Calculated properties

Formula & Case & Method & Remark & Result \\
\hline
clean GaAs(110) & reaction PH3(g) → PH2* + H* (dissociative adsorption; PH2 goes to the In atom and H to the As atom) at two bonded surface atoms (bare In and bare As), 1.35 nm² cell & r2SCAN+rVV10 & - & Bader charge of the reacting As atom at the transition state -0.64 e; Bader charge of the reacting In atom at the transition state 0.82 e; Bader charge of the reacting P atom at the transition state 0.80 e; Bader charge of the reacting H atom at the transition state 0.02 e \\
InAs(110) clean surface & reaction GeH4(g) → GeH3* + H* (dissociative adsorption; GeH3 goes to the In atom and H to the As atom) at two bonded surface atoms (bare In and bare As), 1.57 nm² cell & r2SCAN+rVV10 & - & Bader charge of the reacting As atom at the transition state -0.61 e; Bader charge of the reacting In atom at the transition state 0.76 e; Bader charge of the reacting Ge atom at the transition state 0.88 e; Bader charge of the reacting H atom at the transition state -0.16 e \\
bare In0.5Ga0.5As(110) & etch step *AsH + HCl(g) → Cl (on 1 In) + *AsH-H (HCl splitting its H-Cl bond; once the site has reacted with 1 HCl), 1.46 nm² cell & r2SCAN+rVV10 & the alloy is an ordered stand-in; charges from the smooth valence density & Bader charge of the reacting As atom at the transition state -0.25 e; Bader charge of the reacting Ga atom at the transition state 0.94 e; Bader charge of the reacting Cl atom at the transition state -0.49 e; Bader charge of the reacting H atom at the transition state 0.17 e \\